DFT results

| formula | symmetry | case | observed | theory | remark | net magnetic moment [μB per atom] |
|---|---|---|---|---|---|---|
| Mn3Sn | P63/mmc | - | - | DFT-HSE06 | - | 2.6 |
| rhombohedral La₃Co₇Pd₂ | R3̄m | - | - | DFT-HSE06 | - | 0.9 |
| RuCo2Ni | Cm | +4.5% biaxial strain in the (010) plane | - | DFT-r2SCAN | - | 1.3 |
| 2H-CuCrO₂ | - | spins up-down-up-down | - | DFT-PBEsol | - | 0.0 |
| orthorhombic KNa₂MnO₃ | Pnma | - | - | PBE+U | - | 0.6 |
| orthorhombic RhFe₃ | Pmmn | - | Fe0.75Rh0.25 (alloy): saturation moment per atom = 2.39 μB (0 K) | HSEsol | doubtful: it relaxed to a cell whose proportions differ from the given one's by over 8% | 2.6 |
| tetragonal YbMn₂Ge₂ | I4/mmm | -1.6% biaxial strain in the (001) plane | - | LDA+SOC | not the ground state; 4f moments left out | 0.9 |
| Mn3Ni5 | Cmmm | - | - | DFT-PBEsol | - | 1.6 |